gas-phase reaction SH → S + H; PBE0-D3(BJ) (remark: not checked against measurements); bond dissociation enthalpy (BDE) at 298 K: 351.5 kJ/mol; reaction entropy change at 298 K, 1 bar: 87 J/(mol K)
the gas-phase reaction Zr(NMe2)3(NSi2H6) → Zr(NMe2)3 + NSi2H6, NSi2H6: disilylamido; CCSD(T)//PBE0-D3(BJ) (remark: not checked against measurements); bond dissociation enthalpy (BDE) at 298 K: 476.5 kJ/mol
gas-phase reaction InMe3(NH2Me) → InMe3 + MeNH2; CCSD(T)//PBE0-D3(BJ); bond dissociation enthalpy (BDE) at 298 K: 73.7 kJ/mol
the gas-phase reaction Ga(SiH3)3 → Ga(SiH3)2 + SiH3; PBE0-D3(BJ) (remark: not checked against measurements); bond dissociation enthalpy (BDE) at 298 K: 268.1 kJ/mol; reaction entropy change at 298 K, 1 bar: 148 J/(mol K)
gas-phase reaction TiCl3(OH) → TiCl3 + OH; ωB97M-V//PBE0-D3(BJ) (remark: not checked against measurements); bond dissociation enthalpy (BDE) at 298 K: 406.2 kJ/mol; reaction Gibbs free energy at 298 K and 1 bar: 365 kJ/mol; reaction Gibbs free energy at 500 K and 1 bar: 338 kJ/mol; reaction Gibbs free energy at 700 K and 1 bar: 311 kJ/mol
gas-phase reaction BaCp2 → BaCp + Cp; ωB97M(2)//PBE0-D3(BJ) (remark: not checked against measurements); bond dissociation enthalpy (BDE) at 298 K: 375.0 kJ/mol
gas-phase reaction GeCl3(OSiMe3) → GeCl3 + OSiMe3; ωB97M-V//PBE0-D3(BJ) (remark: not checked against measurements); bond dissociation enthalpy (BDE) at 298 K: 426.2 kJ/mol; reaction Gibbs free energy at 298 K and 1 bar: 370 kJ/mol; reaction Gibbs free energy at 500 K and 1 bar: 330 kJ/mol; reaction Gibbs free energy at 700 K and 1 bar: 290 kJ/mol
gas-phase reaction Mg(SiMe3)Cl → MgCl + SiMe3; CCSD(T)//PBE0-D3(BJ) (remark: not checked against measurements); bond dissociation enthalpy (BDE) at 298 K: 239.7 kJ/mol
the gas-phase reaction VBr → V + Br; ωB97M-V//PBE0-D3(BJ) in PySCF (remark: a ground state's spin is unsure); bond dissociation enthalpy (BDE) at 298 K: 363.1 kJ/mol
the gas-phase reaction Rh(allyl)3 → Rh(allyl)2 + allyl; r²SCAN-D4//PBE0-D3(BJ) (remark: not checked against measurements); bond dissociation enthalpy (BDE) at 298 K: 191.0 kJ/mol
gas-phase reaction Ir(allyl)(C2H4)2 → Ir(C2H4)2 + allyl; ωB97M(2)//PBE0-D3(BJ) (remark: not checked against measurements; far from the other functionals); bond dissociation enthalpy (BDE) at 298 K: 299.4 kJ/mol
the gas-phase reaction Ga(OAc)3 → Ga(OAc)2 + OAc; ωB97M-V//PBE0-D3(BJ) (remark: not checked against measurements); bond dissociation enthalpy (BDE) at 298 K: 453.7 kJ/mol; reaction Gibbs free energy at 298 K and 1 bar: 394 kJ/mol; reaction Gibbs free energy at 500 K and 1 bar: 352 kJ/mol; reaction Gibbs free energy at 700 K and 1 bar: 311 kJ/mol
gas-phase reaction RhCp(CO)(py) → RhCp(CO) + pyridine, py: pyridine; ωB97M(2)//PBE0-D3(BJ) (remark: not checked against measurements; a ground state's spin is unsure); bond dissociation enthalpy (BDE) at 298 K: 163.0 kJ/mol
gas-phase reaction V(NEtMe)4 → V(NEtMe)3 + NEtMe; PBE0-D3(BJ) (remark: not checked against measurements); bond dissociation enthalpy (BDE) at 298 K: 270.2 kJ/mol; reaction entropy change at 298 K, 1 bar: 207 J/(mol K)
gas-phase reaction CrBr4 → CrBr3 + Br; ωB97M-V//PBE0-D3(BJ) (remark: unsure, as CCSD(T) disagrees); bond dissociation enthalpy (BDE) at 298 K: 153.4 kJ/mol; reaction Gibbs free energy at 298 K and 1 bar: 109 kJ/mol; reaction Gibbs free energy at 500 K and 1 bar: 78 kJ/mol; reaction Gibbs free energy at 700 K and 1 bar: 48 kJ/mol
the gas-phase reaction GeH → Ge + H; ωB97M(2)//PBE0-D3(BJ); bond dissociation enthalpy (BDE) at 298 K: 269.2 kJ/mol
the gas-phase reaction WF3(OH)3 → WF3(OH)2 + OH; ωB97M(2)//PBE0-D3(BJ) (remark: not checked against measurements); bond dissociation enthalpy (BDE) at 298 K: 364.9 kJ/mol
gas-phase reaction GaMe2(NiPr2) → GaMe2 + NiPr2; CCSD(T)//PBE0-D3(BJ) (remark: not checked against measurements); bond dissociation enthalpy (BDE) at 298 K: 339.6 kJ/mol
the gas-phase reaction BiH2(OH) → BiH2 + OH; r²SCAN-D4//PBE0-D3(BJ) (remark: not checked against measurements); bond dissociation enthalpy (BDE) at 298 K: 273.5 kJ/mol
gas-phase reaction TiF4(AsH3) → TiF4 + AsH3; CCSD(T)//PBE0-D3(BJ) (remark: not checked against measurements); bond dissociation enthalpy (BDE) at 298 K: 12.8 kJ/mol
the gas-phase reaction Ga(NMe2)3 → Ga(NMe2)2 + NMe2; ωB97M(2)//PBE0-D3(BJ) (remark: not checked against measurements); bond dissociation enthalpy (BDE) at 298 K: 317.2 kJ/mol
gas-phase reaction Si(NMe2)3(OSiMe3) → Si(NMe2)3 + OSiMe3; r²SCAN-D4//PBE0-D3(BJ) (remark: not checked against measurements); bond dissociation enthalpy (BDE) at 298 K: 550.2 kJ/mol
gas-phase reaction Al(GeH3)Cl2 → AlCl2 + GeH3; r²SCAN-D4//PBE0-D3(BJ) (remark: not checked against measurements); bond dissociation enthalpy (BDE) at 298 K: 269.3 kJ/mol
the gas-phase reaction Fe(iPr-fmd)2 → Fe(iPr-fmd) + iPr-fmd, iPr-fmd: N,N'-diisopropylformamidinato; r²SCAN-D4//PBE0-D3(BJ) (remark: not checked against measurements; a ground state's spin is unsure); bond dissociation enthalpy (BDE) at 298 K: 413.2 kJ/mol
the gas-phase reaction InMe2(nBu) → InMe2 + nBu; ωB97M-V//PBE0-D3(BJ) (remark: not checked against measurements); bond dissociation enthalpy (BDE) at 298 K: 252.4 kJ/mol; reaction Gibbs free energy at 298 K and 1 bar: 198 kJ/mol; reaction Gibbs free energy at 500 K and 1 bar: 158 kJ/mol; reaction Gibbs free energy at 700 K and 1 bar: 119 kJ/mol
gas-phase reaction HfF2(OH)2 → HfF2(OH) + OH; ωB97M-V//PBE0-D3(BJ) (remark: not checked against measurements); bond dissociation enthalpy (BDE) at 298 K: 550.8 kJ/mol; reaction Gibbs free energy at 298 K and 1 bar: 508 kJ/mol; reaction Gibbs free energy at 500 K and 1 bar: 479 kJ/mol; reaction Gibbs free energy at 700 K and 1 bar: 452 kJ/mol
the gas-phase reaction TiEt → Ti + Et; PBE0-D3(BJ) (remark: a ground state's spin is unsure); bond dissociation enthalpy (BDE) at 298 K: 217.7 kJ/mol; reaction entropy change at 298 K, 1 bar: 126 J/(mol K)
the gas-phase reaction Zr(NMe2)(OiPr)3 → Zr(OiPr)3 + NMe2; r²SCAN-D4//PBE0-D3(BJ) (remark: not checked against measurements); bond dissociation enthalpy (BDE) at 298 K: 333.7 kJ/mol
gas-phase reaction Sn(iPr)(NMe2)3 → Sn(NMe2)3 + iPr; CCSD(T)//PBE0-D3(BJ); bond dissociation enthalpy (BDE) at 298 K: 239.8 kJ/mol
gas-phase reaction PCl2(OtBu) → PCl2 + OtBu; ωB97M(2)//PBE0-D3(BJ) (remark: not checked against measurements); bond dissociation enthalpy (BDE) at 298 K: 365.3 kJ/mol
gas-phase reaction TiCp(NEt2)3 → TiCp(NEt2)2 + NEt2; ωB97M-V//PBE0-D3(BJ) (remark: not checked against measurements); bond dissociation enthalpy (BDE) at 298 K: 246.7 kJ/mol; reaction Gibbs free energy at 298 K and 1 bar: 177 kJ/mol; reaction Gibbs free energy at 500 K and 1 bar: 131 kJ/mol; reaction Gibbs free energy at 700 K and 1 bar: 87 kJ/mol
gas-phase reaction Co(MeCp)(C4H6) → Co(MeCp) + butadiene, C4H6: butadiene; PBE0-D3(BJ) (remark: not checked against measurements); bond dissociation enthalpy (BDE) at 298 K: 240.5 kJ/mol; reaction entropy change at 298 K, 1 bar: 211 J/(mol K)